Simulation summary

monoclinic K3PuSb2Se6 in C2/m / r²SCAN+rVV10 / computed least direct gap 1.05 eV / computed band gap with spin-orbit coupling 0.90 eV